First-principles data

revPBE+D3(BJ) predicts that CuAu-I ordered In0.5Ga0.5As (No. 115) (remark: without LO-TO splitting) has a highest optical phonon frequency at Γ of 245 cm⁻¹.
PET-OMat-S (machine-learned potential) predicts that ordered Si2.5Ge0.5Sb4 (No. 6) (remark: without LO-TO splitting) has a highest optical phonon frequency at Γ of 326 cm⁻¹.
LDA predicts that scandium indium nitride (Sc2InN3) (No. 164) (remark: without LO-TO splitting) has a highest optical phonon frequency at Γ of 630 cm⁻¹.
PBE predicts that sodium silver selenide (NaAgSe) (No. 129) (-0.75% biaxial strain in the (001) plane) (remark: doubtful: the pseudopotential, basis or grid may have caused an error; without LO-TO splitting) has a highest optical phonon frequency at Γ of 160 cm⁻¹.